Simulation summary

formula; symmetry; system; theory; DOS within ~0.4 eV of E_F [states/eV per atom]
NiZnGa; P4₂/mmc; Ni-site Fe, 25% Fe substitution; PBEsol; 0.438